AgCu<sub>2</sub>AsTe<sub>4</sub> (Pmn2<sub>1</sub>) by PBEsol => lowest zone-center optical phonon frequency (negative if imaginary) 29.72 cm^-1
SrHgO<sub>2</sub> (P6<sub>3</sub>/mmc), in the unit cell of CaHgO<sub>2</sub> by PBEsol => lowest zone-center optical phonon frequency (negative if imaginary) -47.08 cm^-1, relative permittivity ε<sub>r</sub> (electronic contribution, averaged over directions) 4.252, directionally averaged long-wavelength refractive index 2.062
Ba3Mg2As4 (C2/m), at 6 GPa by PBEsol => lowest zone-center optical phonon frequency (negative if imaginary) 69.46 cm^-1
GeSi<sub>11</sub> (P3m1) by PBEsol => lowest zone-center optical phonon frequency (negative if imaginary) 58.69 cm^-1, lattice thermal conductivity at 300 K, averaged over x, y and z 56.38 W m⁻¹ K⁻¹, lattice contribution to the thermal conductivity normal to the c axis at 300 K 69.60 W m⁻¹ K⁻¹, mean phonon thermal conductivity κ<sub>ph</sub> at 300 K, excluding phonon-isotope scattering 60.72 W m⁻¹ K⁻¹
Mg2Si2PSbAs2 (C2), +3% biaxial strain in the (001) plane by r2SCAN => lowest zone-center optical phonon frequency (negative if imaginary) 82.58 cm^-1
ScAgO (P4/nmm), in the unit cell of LuAgO by r2SCAN => lowest zone-center optical phonon frequency (negative if imaginary) 22.48 cm^-1
Au<sub>5</sub>Sn (C2/m) by PBEsol => lowest zone-center optical phonon frequency (negative if imaginary) 39.01 cm^-1
SrMgCu2Zn2 (P-3m1), on the lattice of SrMgAu2Zn2 by PET-OMat-S (machine-learned potential) => lowest zone-center optical phonon frequency (negative if imaginary) 64.14 cm^-1
L21 Ni<sub>2</sub>MgSb by PBEsol => lowest zone-center optical phonon frequency (negative if imaginary) 107.4 cm^-1, λ 0.529, mean free path of electrons at 300 K 6.816 nm
Hf<sub>2</sub>Ge (I4/mcm), strained +4.5% in shear between [001] and [110] by PET-OMAD-S (machine-learned potential) => lowest zone-center optical phonon frequency (negative if imaginary) 81.36 cm^-1
ZrRhCo<sub>4</sub> (F-43m) by r2SCAN => lowest zone-center optical phonon frequency (negative if imaginary) 135.6 cm^-1
dinitrogen monoxide (N<sub>2</sub>O) (Pnma) by r2SCAN+D3(BJ) => lowest zone-center optical phonon frequency (negative if imaginary) 26.38 cm^-1
Ti<sub>5</sub>Pt (Cmmm) by r2SCAN => lowest zone-center optical phonon frequency (negative if imaginary) 88.88 cm^-1
BiSb<sub>3</sub>SeTe<sub>5</sub> (Pm), in the unit cell of InSb<sub>3</sub>SeTe<sub>5</sub> by PET-OMat-S+D3(BJ) (machine-learned potential) => lowest zone-center optical phonon frequency (negative if imaginary) 45.87 cm^-1
K2Li4BiSb (Pmm2) by PBEsol => lowest zone-center optical phonon frequency (negative if imaginary) 63.73 cm^-1
aluminium antimonide (AlSb), strained +2.25% in shear between [110] and [001] by HSE06 => lowest zone-center optical phonon frequency (negative if imaginary) 316.6 cm^-1
InGaPAs (P3m1), +1.6% biaxial strain parallel to (10-10), zero out-of-plane strain by r2SCAN => lowest zone-center optical phonon frequency (negative if imaginary) 35.48 cm^-1
VRuPt<sub>2</sub> (P4/mmm) by PET-OMat-S (machine-learned potential) => lowest zone-center optical phonon frequency (negative if imaginary) 79.50 cm^-1
ZnTl<sub>2</sub>SnAs<sub>4</sub> (I-42m) by PET-OMat-S (machine-learned potential) => lowest zone-center optical phonon frequency (negative if imaginary) 28.70 cm^-1
ZrHfSe2Te2 (P2/m) by r2SCAN+rVV10 => lowest zone-center optical phonon frequency (negative if imaginary) 58.65 cm^-1
CdZn<sub>2</sub>STe<sub>2</sub> (I-4m2), ε_[001] = +3%, uniaxial by MACE-MPA-0 (machine-learned potential) => lowest zone-center optical phonon frequency (negative if imaginary) 34.97 cm^-1
SrAl2HfO6 (R3) by r2SCAN => lowest zone-center optical phonon frequency (negative if imaginary) 152.9 cm^-1
Hf<sub>2</sub>SnGeO<sub>8</sub> (Cmm2) by PBEsol => lowest zone-center optical phonon frequency (negative if imaginary) 83.21 cm^-1
ordered SrMg<sub>0.5</sub>Zn<sub>0.5</sub> (P4/mmm), strained +1.12% in shear between [100] and [001] by r2SCAN => lowest zone-center optical phonon frequency (negative if imaginary) 78.10 cm^-1
wurtzite beryllium telluride (P6<sub>3</sub>mc), external pressure of 1 GPa by r2SCAN => lowest zone-center optical phonon frequency (negative if imaginary) 69.56 cm^-1, lattice thermal conductivity at 300 K, averaged over x, y and z 67.62 W m⁻¹ K⁻¹, lattice contribution to the thermal conductivity normal to the c axis at 300 K 68.41 W m⁻¹ K⁻¹, lattice thermal conductivity parallel to c (300 K) 66.03 W m⁻¹ K⁻¹, mean phonon thermal conductivity κ<sub>ph</sub> at 300 K, excluding phonon-isotope scattering 137.4 W m⁻¹ K⁻¹
ScPOTeSe<sub>2</sub> (P1), in the unit cell of AlPOTeSe<sub>2</sub> by PBEsol => lowest zone-center optical phonon frequency (negative if imaginary) 43.79 cm^-1
Cd<sub>3</sub>S<sub>2</sub>Te (I-4m2) by PBEsol => lowest zone-center optical phonon frequency (negative if imaginary) 37.83 cm^-1, lattice thermal conductivity at 300 K, averaged over x, y and z 4.492 W m⁻¹ K⁻¹, lattice contribution to the thermal conductivity normal to the c axis at 300 K 5.164 W m⁻¹ K⁻¹, mean phonon thermal conductivity κ<sub>ph</sub> at 300 K, excluding phonon-isotope scattering 4.574 W m⁻¹ K⁻¹
TaPt (P4/mmm) by WC => lowest zone-center optical phonon frequency (negative if imaginary) 118.2 cm^-1
SnB<sub>2</sub>TiSe<sub>6</sub> (R-3) by r2SCAN => lowest zone-center optical phonon frequency (negative if imaginary) 32.90 cm^-1
C40 vanadium disilicide (P6<sub>2</sub>22), uniaxial strain ∥ [11-20]: +2.4%, transverse dimensions constant by CHGNet 0.3.0 (machine-learned potential) => lowest zone-center optical phonon frequency (negative if imaginary) 53.36 cm^-1
rhombohedral tungsten(IV) sulfide, strained +1.5% in shear between [1-100] and [11-20] by GFN1-xTB (tight binding) => lowest zone-center optical phonon frequency (negative if imaginary) 307.8 cm^-1
Ga<sub>5</sub>PAs<sub>3</sub>Sb (R3m), ε_[11-20] = +1.5%, uniaxial by PBEsol => lowest zone-center optical phonon frequency (negative if imaginary) 37.48 cm^-1